| compound | symmetry | system | functional | remark | result |
|---|---|---|---|---|---|
| Ta3W2C5 | C2/m | -3% biaxial strain in the (001) plane | DFT (PBEsol) | - | longest distance from Ta to its first shell of neighbours 2.222 Å; strain normal to the (001) plane 2.144 % |
| Ta-Mo compound TaMo₇ | C2/m | at 4 GPa | r2SCAN meta-GGA | - | longest distance from Ta to its first shell of neighbours 2.751 Å; change in volume -1.448 % |
| titanium tantalum germanide (TiTaGe₂) | Pmm2 | +3.6% biaxial strain in the (001) plane | DFT (PBEsol) | - | longest distance from Ta to its first shell of neighbours 3.065 Å; strain normal to the (001) plane -3.729 % |
| Ta-Ir-Co-Al compound Ta₃Ir₂Co₆Al | Cm | at 6 GPa | DFT (PBEsol) | - | longest distance from Ta to its first shell of neighbours 3.149 Å; change in volume -2.112 % |
| tantalum niobium oxide (TaNbO₅) | Pm | at 8 GPa | DFT-LDA | doubtful | longest distance from Ta to its first shell of neighbours 2.066 Å |
| Ta-Ti-Al compound TaTi₂Al₆ | C222 | at 20 GPa | r2SCAN meta-GGA | - | longest distance from Ta to its first shell of neighbours 2.747 Å; change in volume -12.66 % |
| orthorhombic LaTaO₄ | - | +3.6% biaxial strain in the (001) plane | DFT (PBEsol) | - | longest distance from Ta to its first shell of neighbours 2.049 Å; strain normal to the (001) plane -2.943 % |
| zirconium tantalum titanium silicide (ZrTaTi₂Si₄) | Cmmm | -2.25% biaxial strain in the (001) plane | DFT (PBEsol) | - | longest distance from Ta to its first shell of neighbours 2.844 Å; strain normal to the (001) plane 2.579 % |
| 1T'-TaTe2 | C2/m | -1.5% uniaxial strain along [100] | PBE+D3(BJ) | - | longest distance from Ta to its first shell of neighbours 2.891 Å; mean transverse strain 0.345 % |
| Hf-Ta compound HfTa₃ | Cmmm | -3% uniaxial strain along [001] | DFT (PBEsol) | - | longest distance from Ta to its first shell of neighbours 3.368 Å; mean transverse strain 1.136 % |
| TaNbW2S8 | P1 | -1% biaxial strain in the (100) plane | r²SCAN+D3(BJ) | - | longest distance from Ta to its first shell of neighbours 2.455 Å; strain normal to the (100) plane 0.224 % |
| silver lithium tantalum sulfide (AgLiTa₂S₆) | Cmmm | - | r2SCAN meta-GGA | - | longest distance from Ta to its first shell of neighbours 2.443 Å |
| TaNb3AsP3 | Cm | +1% biaxial strain in the (001) plane | DFT (PBEsol) | - | longest distance from Ta to its first shell of neighbours 2.603 Å; strain normal to the (001) plane -0.818 % |
| HfTaNbZrO8 | Cmm2 | +1% uniaxial strain along [100] | r2SCAN meta-GGA | - | longest distance from Ta to its first shell of neighbours 2.019 Å; mean transverse strain -0.158 % |
| tantalum niobium vanadium nitride (Ta₂Nb₂VN₅) | C2/m | at 6 GPa | DFT (PBEsol) | - | longest distance from Ta to its first shell of neighbours 2.173 Å; change in volume -1.711 % |
| NaLiTaNbO₆ | C2 | -0.5% uniaxial strain along [001] | DFT (PBE) | - | longest distance from Ta to its first shell of neighbours 2.053 Å; mean transverse strain 0.037 % |
| titanium tantalum silicide (TiTaSi₄) | F222 | - | r2SCAN meta-GGA | - | longest distance from Ta to its first shell of neighbours 2.820 Å |
| Ta-W compound Ta₂W₃ | Fmmm | -1% uniaxial strain along [100] | DFT (PBEsol) | - | longest distance from Ta to its first shell of neighbours 3.311 Å; mean transverse strain 0.313 % |
| tantalum titanium oxide (TaTiO₄) | Cmmm | -0.75% biaxial strain in the (100) plane | DFT (PBE) | - | longest distance from Ta to its first shell of neighbours 2.025 Å; strain normal to the (100) plane 0.280 % |
| Ta-W compound TaW | P2/m | +0.5% uniaxial strain along [100] | r2SCAN meta-GGA | - | longest distance from Ta to its first shell of neighbours 3.334 Å; mean transverse strain -0.183 % |
| hafnium titanium tantalum silicide (HfTi₂TaSi₈) | Pm | at 2 GPa | r2SCAN meta-GGA | - | longest distance from Ta to its first shell of neighbours 2.809 Å; change in volume -1.400 % |
| nickel tantalum oxide (NiTa₂O₆) | P-1 | +1% biaxial strain in the (001) plane | DFT (PBEsol) | - | longest distance from Ta to its first shell of neighbours 2.291 Å; strain normal to the (001) plane -0.768 % |
| TaNbSe5 | Cm | +1.5% uniaxial strain along [001] | DFT (PBE) | - | longest distance from Ta to its first shell of neighbours 2.582 Å; mean transverse strain -0.037 % |
| Ti-Ta-Nb-Ru compound TiTaNb₂Ru₄ | Amm2 | at 4 GPa | r2SCAN meta-GGA | - | longest distance from Ta to its first shell of neighbours 3.284 Å; change in volume -1.548 % |
| tantalum oxide (Ta₂O₅) | Pmmn | - | DFT (PBE) | - | longest distance from Ta to its first shell of neighbours 2.222 Å |
| TaNbAsP | Cm | +1.5% uniaxial strain along [010] | DFT (PBEsol) | - | longest distance from Ta to its first shell of neighbours 2.625 Å; mean transverse strain -0.485 % |
| hafnium zirconium tantalum selenide (Hf₂ZrTaSe₈) | P2/m | +0.5% uniaxial strain along [010] | r²SCAN+D3(BJ) | - | longest distance from Ta to its first shell of neighbours 2.626 Å |
| ZrTaNb2N4 | Pmm2 | +1.2% biaxial strain in the (001) plane | DFT (PBEsol) | - | longest distance from Ta to its first shell of neighbours 2.216 Å; strain normal to the (001) plane -0.762 % |
| sodium tantalum niobium oxide (Na₂TaNbO₆) | Amm2 | +0.8% uniaxial strain along [010] | DFT (PBE) | - | longest distance from Ta to its first shell of neighbours 2.085 Å; mean transverse strain -0.220 % |
| Ta₂NbPS₁₀ | Pmm2 | - | DFT (PBEsol) | doubtful: the cell's symmetry or starting geometry may have kept it from a lower structure | longest distance from Ta to its first shell of neighbours 2.665 Å |
| tantalum titanium vanadium carbide (Ta₂TiVC₄) | C2/m | +2.4% uniaxial strain along [010] | DFT (PBEsol) | - | longest distance from Ta to its first shell of neighbours 2.212 Å; mean transverse strain -0.540 % |
| yttrium scandium tantalum oxide (YScTa₂O₈) | P2 | +1% uniaxial strain along [010] | DFT (PBEsol) | - | longest distance from Ta to its first shell of neighbours 2.178 Å; mean transverse strain -0.217 % |